First-principles data

splitting of CHC(C)O* into co-products CCO* and CH* on the (110) face of molybdenum | r2SCAN+rVV10//rev-vdW-DF2 (remark: not checked against measurements) | reaction energy for separately adsorbed reactants and products: -0.86 eV
the reaction Ti(CH3)Cl* → Ti(CH3)* + Cl* on Al-terminated Al3Ti(110) | optB88-vdW//rev-vdW-DF2 (remark: this method puts whole depositions too far uphill) | reaction energy for separately adsorbed reactants and products: 0.87 eV
*CH3C(O)2CHC(CH2)O → *CH3C(O)2CC(CH2)O + *H over Rh(211) | rev-vdW-DF2 (remark: not checked against measurements) | reaction energy for separately adsorbed reactants and products: 0.02 eV
a-SiO2 with an OH site density of 4.1 sites/nm², reaction O-H* + SiMe2(nBu)(NMe2) → O-SiMe2(nBu)* + HNMe2 (SiMe2(nBu)(NMe2) = butyl(dimethylamino)dimethylsilane), lateral cell area: 1.45 nm² | r2SCAN+rVV10 (remark: not checked against measurements; one patch of a glass that a learned potential made; the slab has a lower form) | energy of the separated products relative to the separated reactants: -1.20 eV